First-principles data

WC predicts that BaCoO5Ru (C2/c) (remark: doubtful) has a net spin moment of 0.2 μB/atom. r²SCAN+rVV10 predicts that a (0001) slab of Fe3Ni (R-3m) (t_film = 4.8 Å) has a net spin moment of 2.4 μB/atom.